Simulation summary

PBE gives α-CdSO4 in Pmn21 ((100)-plane biaxial strain: +3%, cell clamped out of plane) an effective mass of electrons of 0.44 m_e.
r2SCAN predicts that GaB3N2P2 in Pmm2 has an effective mass of electrons of 0.49 m_e.
GLLB-SC predicts that HfO2 in P42/nmc (-2.4% biaxial strain in the (100) plane) has an effective mass of electrons of 0.92 m_e.
PBEsol predicts that BaPbTi2O6 in Amm2 (+1.6% [001] uniaxial strain, lateral dimensions fixed) has an effective mass of electrons of 0.80 m_e.
PBEsol predicts that Nowotny–Juza LiZnP (+2.25% [110] uniaxial strain, lateral dimensions fixed) has an effective mass of electrons of 0.32 m_e.
AM05 gives ordered Ge0.5Si2.5N4 in R-3m (external pressure of 12 GPa) an effective mass of electrons of 0.33 m_e.
PBEsol predicts that LuBiAl2O6 in R3 (-2.4% biaxial strain in the (0001) plane) has an effective mass of electrons of 0.44 m_e.
vdW-DF-cx predicts that Y2GeSiO7 in Cm (-0.75% uniaxial strain along [001]) has an effective mass of electrons of 0.48 m_e.
As measured, unstrained CdF2 (Fm-3m) has an electron mass of 0.4 m_e. PBEsol gives fluorite CdF2 in Fm-3m (-1.5% uniaxial strain parallel to [110]) an effective mass of electrons of 0.37 m_e.
Experiment gives unstrained BaTiO3 (phase not stated) an electron mass of 10 m_e (smallest effective mass, slightly oxygen-deficient). PBE gives BaTiO3 in C2221 (+1.5% uniaxial strain along [001], other dimensions held) an effective mass of electrons of 0.91 m_e.
PW91 predicts that Hf2GeSiO8 in Pm has an effective mass of electrons of 0.47 m_e.
PBEsol gives CdZnSiO4 in Imma an effective mass of electrons of 0.25 m_e.
PBEsol gives NaInTe2 in I4/mcm an effective mass of electrons of 0.21 m_e.
PBE predicts that CsH2SbO4 in P21 (-0.75% biaxial strain in the (001) plane) has an effective mass of electrons of 0.63 m_e.
PBE predicts that a freestanding sheet of Sc2Sb2SeS2Te3 has an effective mass of electrons of 0.44 m_e.
LDA predicts that Li5PS4Cl2 in Amm2 (+1.5% [010] uniaxial strain, lateral dimensions fixed) has an effective mass of electrons of 1.20 m_e.